Simulation summary

Compound	Space group	Method	Result
SrAmHfTiO6	F-43m	r2SCAN+U	Am magnetic moment 6.44 μB; Ti magnetic moment 0.12 μB
Ti2Co3In	P4/mmm	r2SCAN	Ti magnetic moment -0.07 μB
K3Ba2NpO6	C2/m	r2SCAN	Np magnetic moment 1.85 μB
SrPb2OsO6	P21/c	r2SCAN	Os magnetic moment 0.92 μB
Ni2CoFe3(PO4)6	R3	r2SCAN+U	Co magnetic moment 2.99 μB
CdPaCl6	R-3	r2SCAN+rVV10	Pa magnetic moment 0.93 μB
Cs5Np2F12	C2/m	r2SCAN	Np magnetic moment 3.03 μB
CuPdPuO6	P-1	r2SCAN+U	Pu magnetic moment 1.93 μB
URu2Zn20	Fd-3m	r2SCAN	U magnetic moment 2.31 μB; Ru magnetic moment -0.12 μB
Zr2NiCu	Pm	r2SCAN	Ni magnetic moment 0.05 μB
V4CrMn	P4/mmm	r2SCAN	Cr magnetic moment 0.76 μB; Mn magnetic moment -0.83 μB
MnAl2	I41/amd	r2SCAN	Mn magnetic moment 3.01 μB